At the LDA level, Sn₄Cd₄S₄Te₃Se (Fmm2, No. 42) (remark: doubtful: it includes the strain energy of another functional's geometry) shows a mixing enthalpy with respect to Pmmn SnCdSSe and Pmmn SnCdSTe of 8.065 meV per atom.

According to PBEsol, Sn₄Cd₄S₄TeSe₃ (Fmm2, No. 42) has a mixing enthalpy with respect to Pmmn SnCdSSe and Pmmn SnCdSTe of 4.250 meV per atom.